Computed values

According to HSE06 on r2SCAN+rVV10 geometries, HfO₂ in the antipolar Pbca structure, dual-substituted on the cation sublattice with 3.12% Y and 3.12% P (stress-free, one quasi-random Hf30YPO64 cell) (remark: not checked against measurements) has a shift of the highest occupied level from its position in the polar Pca2_1 phase, using anion alignment of 0.03 eV and an E_CBM − E_CBM(polar Pca21 phase), aligned at the anions of -0.14 eV.
According to HSE06 on r2SCAN+rVV10 geometries, antipolar orthorhombic (Pbca) HfO2 with K on 6.25% of the cation sites and compensating vacancies on 4.69% of the O sites (stress-free, one quasi-random Hf30K2O61 cell) (remark: not checked against measurements; the polar phase is strongly distorted) has a shift of the highest occupied level from its position in the polar Pca2_1 phase, using anion alignment of -0.32 eV and an E_CBM − E_CBM(polar Pca21 phase), aligned at the anions of -0.38 eV.